formula & symmetry & system & functional & remark & surface formation energy [J/m²] \\
\hline
TiWB2 & Pmc21 & (010) surface, 13.4 Å film & PET-OMAD-S (machine-learned potential) & - & 3.98 \\
AuSn4Sb(001) & C2/c & 8.8 Å thick film & hybrid DFT (HSE06) & doubtful: it includes the strain energy of another functional's geometry & 0.35 \\
V8Ru(110) & I4/mmm & 18.8 Å thick film & MS-PBEl & doubtful: it includes the strain energy of another functional's geometry & 2.92 \\
TiTaWAl(110) & F-43m & 6.7 Å thick film & PET-OMat-S (machine-learned potential) & - & 2.18 \\
Ni2SnSb & Pbcm & (010) surface, 10.2 Å film & PET-OMat-S (machine-learned potential) & - & 0.98 \\
Ag6Cu(11-20) & R-3m & 7.1 Å thick film & WC & doubtful: it includes the strain energy of another functional's geometry & 1.37 \\
Zr6NbRh5 & Immm & (001) surface, 20.6 Å film & r2SCAN+SOC & doubtful: it includes the strain energy of another functional's geometry & 1.61 \\
Mn6Co5Ni & Immm & (001) surface, 6.0 Å film & BEEF-vdW & doubtful: it includes the strain energy of another functional's geometry & 2.48 \\